DFT results

At the r2SCAN + T-matrix and Boltzmann transport level, Cd_{Al} in alpha-Al2O3 (1E20 defects/cc, defect charge -1, free-carrier scattering off) (remark: this method missed its lab check on dopants that give free carriers; the defect's scattering is probably a little low) shows a mean phonon-defect scattering rate τ⁻¹ at 2 THz from the force-constant perturbation V_K alone of 0.37 ns⁻¹, a mean phonon-defect scattering rate τ⁻¹ at 3 THz from the force-constant perturbation V_K alone of 2.0 ns⁻¹, a mean phonon-defect scattering rate τ⁻¹ at 4 THz from the force-constant perturbation V_K alone of 7.5 ns⁻¹, a mean phonon-defect scattering rate τ⁻¹ at 6 THz from the force-constant perturbation V_K alone of 93 ns⁻¹, a mean phonon-defect scattering rate τ⁻¹ at 8 THz from the force-constant perturbation V_K alone of 110 ns⁻¹ and a mean phonon-defect scattering rate τ⁻¹ at 12 THz from the force-constant perturbation V_K alone of 150 ns⁻¹.
At the DD-r2SCAN level, Cu_{In} in cubic In2O3 (at the In site with 6 O neighbors (average distance 2.18 Å), spin moment 2 μB in the 0 charge state and 1 μB in the -1 charge state, with the -1 charge state in a metastable structure) (remark: the host also self-traps holes; such barriers missed their lab check, and real ones can be far lower) shows a nonradiative hole capture barrier in the Marcus approximation, charge state -1 before capture of 0.37 eV.
According to r2SCAN+rVV10, one CH4 molecule in a-SiCN:H (21 at.% H, Si46N32C26H28) (at rest in the lowest-energy site of one cell, centered 2.3 Å from the nearest atom of the pristine glass, shortest H–H contact 1.98 Å) (remark: the glass is a bond-switching model; for the intact gas, which may also react with the glass) has a net AIM charge on the molecule of -0.01 e, a longest intramolecular bond length of 1.093 Å, a maximum host-atom displacement of 0.16 Å and a glass-network distortion energy ΔE_dist of 0.04 eV.
At the r2SCAN + Boltzmann transport with a constant mean free path level, hexagonal B3 Rh7 in P6_3mc, No. 186 (r²SCAN geometry) (remark: this method missed its lab check; the bands' parts of the mean Hall coefficient nearly cancel, so unequal scattering could change even its sign) shows a 295 K Hall concentration (unsigned, from the mean Hall coefficient) of 6.87 ×10²² cm⁻³ and a ratio of Hall mobility to mean free path (in nm) at 295 K of 0.632 cm²/(V s).